Calculated properties

| Compound | Space group | System | Method | Energy difference ΔE with respect to the unstrained lattice [meV atom⁻¹] | Uniaxial stress (tension positive) [GPa] |
|---|---|---|---|---|---|
| SnGeO4 | Pmn21 | -1% uniaxial strain along [100] | PET-OMAD-S (machine-learned potential) | 1.102 | -3.284 |